[GGA-PBEsol] Mo2RhPt (Pmmm): formation energy = -0.27 eV/atom
[LAK] MgZnRb2F6 (Fm-3m) (remark: doubtful: it includes the strain energy of another functional's geometry): formation energy = -3.32 eV/atom
[GGA-PBEsol] Fe2Mn5CoAl4 (I4mm) (remark: doubtful): density of states within about 0.4 eV of the Fermi level = 0.869 states/eV per atom, spin polarisation near the Fermi level = -14.46 %, shear modulus (Hill average) = 94.66 GPa, Young's modulus (Hill average) = 237.3 GPa, highest zone-centre vibration of the computed cell = 374.8 cm⁻¹, largest spin moment on one atom = 2.126 μB
[PET-OMAD-S (machine-learned potential)] AuCu2In (P4/mmm): shear modulus (Hill average) = 27.48 GPa, Young's modulus (Hill average) = 76.55 GPa, elastic constant C11 = 155.9 GPa, elastic constant C12 = 95.75 GPa, elastic constant C13 = 111.5 GPa, elastic constant C33 = 125.3 GPa
[vdW-DF-C09] SnHfO3 (R3m): mean electron effective mass = 0.41 m_e
[r²SCAN] MgCdZn2Te4 (I-42m): theoretical band gap = 1.79 eV
[r²SCAN] LiHg2BSe4 (I-4): volume = 23.1 Å³/atom
[HSE] AuGaSe2 (R-3m): theoretical band gap = 0.75 eV